formula; space group; method; result
MoF3; Pm-3m; r2SCAN+U; calculated direct gap Eg^dir 4.17 eV
SrAu4Cd2; I4/mmm; r2SCAN meta-GGA; ΔHf -0.52 eV per atom